First-principles data

At the LAK on r2SCAN geometries level, an O atom (bonded to 2 In and 1 Ga; to 1 In, 1 Ga and 1 Zn without the defect; 3.01 Å from the defect) at an O vacancy holding two H (charge +2; as one H on metal and a hydroxyl; the missing O was bonded to 2 In and 2 Zn; nearest metals Zn at 1.9 Å, Zn at 2.0 Å, In at 2.3 Å, In at 2.7 Å and Ga at 3.5 Å) in low-density a-InGaZnO<sub>4</sub> model with ρ = 5.24 g·cm⁻³ (remark: such values missed their lab check; a learned potential made the glass) shows a C_Q (e²qQ/h) of ¹⁷O of 3.76 MHz.